We ran PBEsol on HSE06 geometries on a Ru atom occupying an In lattice site (Ru_In) in cubic In2O3 (charge +1, spin 1, on the In site with 6 O at a mean 2.18 Å, about Ci symmetry) and found that its sum of In atomic spin populations is 0.06 electrons, its sum of O atomic spin populations is 0.50 electrons and its sum of Ru atomic spin populations is 1.44 electrons.